DFT results

We ran DFT (PBE) on an ultrathin sheet of HfZrSe₂Te₂ (remark: doubtful) and found that its density of electronic states g(E) within roughly 0.2 eV on either side of the Fermi level is 0.180 states/eV per atom.

We ran r2SCAN+SOC on Lu3Sc5Te (space group P-62m) (remark: doubtful: it includes the strain energy of another functional's geometry) and found that its ΔEf is -0.33 eV per atom.